| formula | symmetry | case | method | remark | highest phonon wavenumber at q = 0 (without LO–TO splitting) [cm⁻¹] |
|---|---|---|---|---|---|
| tetragonal CuIn$_{2}$AsSe$_{2}$ | I-4m2, tetragonal | ε$_{biax}$ = +3% in the (001) plane, all other strains zero | PBEsol+SOC | without LO-TO splitting | 202 |
| CdI2-type NiTe$_{2}$ | - | - | r2SCAN+rVV10 | without LO-TO splitting | 227 |